DFT results

NiPtSi2 (P21/m) by Eliashberg theory (on r2SCAN's linear response, with PBEsol's spin-orbit correction) -> Sommerfeld coefficient γ (r2SCAN, SOC-corrected where applicable) 5.43 mJ/(mol K²), anisotropic Eliashberg T<sub>c</sub> (r2SCAN, with any spin-orbit correction) 0.6 K, electron-phonon interaction constant λ 0.429, T<sub>c</sub> (iso. Eliashberg, r2SCAN, incl. any SOC correction) 0.6 K, clean-limit λ<sub>L</sub> (r2SCAN, SOC-corrected where applicable) 51 nm, ξ<sub>clean</sub> (r²SCAN, incl. spin-orbit coupling correction, if any) 908 nm
cubic La<sub>3</sub>PbO (Pm-3m, no. 221) by Eliashberg theory (on r2SCAN's linear response, with PBEsol's spin-orbit correction) -> Sommerfeld coefficient γ (r2SCAN, SOC-corrected where applicable) 17.30 mJ/(mol K²), anisotropic Eliashberg T<sub>c</sub> (r2SCAN, with any spin-orbit correction) 3.3 K, electron-phonon interaction constant λ 0.71, superconducting critical temperature T<sub>c</sub> from the isotropic Eliashberg equations 3.2 K, relative width of the superconducting gap distribution on the Fermi surface in r2SCAN, with any spin-orbit coupling correction 20 %, intrinsic London penetration depth 56.5 nm